Computed values

## a-SiO₂ with an OH site density of 4.1 sites/nm², bis(ethylcyclopentadienyl)ruthenium adsorbed on a full inhibitor layer of (dimethylamino)dimethyl(3,3,3-trifluoropropyl)silane (bound by SiMe2(C2H4CF3)(NMe2) + H* → SiC5H10F3* + C2H7N; 2.1 per nm²), less one molecule per cell,, 1.45 nm² supercell, gas pressure 10 Pa
transition-state theory on r2SCAN+rVV10 results
remark: not checked against measurements; one patch of a glass that a learned potential made; the slab has a lower form; with estimated vibrations
log10 of the equilibrium fractional coverage by the intact molecule at 250 °C, ignoring reactions: -4.0

## amorphous Si₃N₄, surface groups: 4.3 NH₂/nm² + 4.3 NH/nm², reaction [C9H21NO3Si]H* + Ru(EtCp)2 → [C9H21NO3Si]Ru(EtCp)* + EtCpH (Ru(EtCp)2 = bis(ethylcyclopentadienyl)ruthenium) at a full inhibitor layer of (3-aminopropyl)triethoxysilane (bound by APTES → SiC9H22NO3* + H*; 1.7 per nm²), 1.16 nm² supercell, gas pressure 10 Pa
transition-state theory on r2SCAN+rVV10 results
remark: not checked against measurements; a spectator ligand has slipped on or left its metal; an unconfirmed saddle; its edge-sharing tetrahedra may be unusually reactive; one patch of a glass that a learned potential made; the reference layer relaxed to a lower form; the slab has a lower form; with estimated vibrations
log10 of the prefactor of the reaction from the adsorbed state in s⁻¹ at 250 °C: 12.9
log10(k/s⁻¹) from the adsorbed state at 250 °C: -22.0

## clean Ru(0001), reaction Hf(MeCp)2Me2 → C14H19Hf* + H* (by C-H scission; Hf(MeCp)2Me2 = dimethylbis(methylcyclopentadienyl)hafnium) at a full inhibitor layer of butanethiol (bound by BuSH → C4H9S* + ½ H2; 5.7 per nm²), less one molecule per cell,, 1.57 nm² supercell, gas pressure 10 Pa
transition-state theory on optB88-vdW//r2SCAN+rVV10 results
remark: not checked against measurements; assumes that the H is carried off; with estimated vibrations
log10(net TOF / s⁻¹) at 150 °C, without competing reactions: -13.9
log10(net TOF / s⁻¹) at 250 °C, without competing reactions: -11.9
log10(net TOF / s⁻¹) at 350 °C, without competing reactions: -10.5

## clean Cu(111), reaction C8H17S* → C8H17* + S* at a full inhibitor layer of 1-octanethiol (bound by OctSH → C8H17S* + ½ H2; 6.1 per nm²), surface cell area 1.48 nm²
transition-state theory on r2SCAN+rVV10 results
remark: this method missed its lab check on layers' densities and losses; the product can fall back, so it assumes a further step that takes 1 s; the products may lie far above their lowest places; with estimated vibrations
log10(net TOF / s⁻¹) at 150 °C, without competing reactions: -16.7

## clean Co(0001), reaction C4H10O3P* + H2 → BuPO3H2 + H* at a full inhibitor layer of butylphosphonic acid (bound by BuPO3H2 → PC4H10O3* + ½ H2; 5.4 per nm²), 1.47 nm² supercell, gas pressure 10 Pa
transition-state theory on r2SCAN+rVV10 results
remark: this method missed its lab check on layers' densities and losses; the loss may only thin the layer
log10(net TOF / s⁻¹) at 150 °C, without competing reactions: -7.6
log10(net TOF / s⁻¹) at 250 °C, without competing reactions: -5.6
log10(net TOF / s⁻¹) at 350 °C, without competing reactions: -4.3
log10(net TOF / s⁻¹) at 450 °C, without competing reactions: -3.3

## clean TiN(100), reaction [C6H6N]* + TiBr4 → Br* + [C6H6N]TiBr3 at a full inhibitor layer of aniline (bound by aniline → C6H6N* + ½ H2; 4.5 per nm²), 1.78 nm² supercell, gas pressure 10 Pa
transition-state theory on rev-vdW-DF2//r2SCAN+rVV10 results
remark: not checked against measurements; other bonds change too; with estimated vibrations
log10(net TOF / s⁻¹) at 250 °C, without competing reactions: -19.7
log10(net TOF / s⁻¹) at 400 °C, without competing reactions: -15.6
log10(net TOF / s⁻¹) at 550 °C, without competing reactions: -12.9

## OH-terminated wz-CoO(0001), 5.7 bridge-bonded OH per nm², a model for cobalt's native oxide, bis(dimethylamino)dimethylsilane adsorbed, surface cell area 1.40 nm²
transition-state theory on optB88-vdW//r2SCAN+rVV10 results
remark: not checked against measurements; includes a rearrangement of the surface; this method nearly closes the oxide's gap
decadic logarithm of the molecular desorption rate constant in s⁻¹ at 150 °C: 11.7

## H/Si(110) (1 H on each first-layer Si), reaction Si-H* + HfCl4 → Si-HfCl3* + HCl, surface cell area 1.25 nm²
optB88-vdW//r2SCAN+rVV10 results
remark: r2SCAN+rVV10 missed its lab check on barriers
activation energy from the adsorbed state: 2.13 eV
energy of the transition state with respect to the separated reactants: 1.63 eV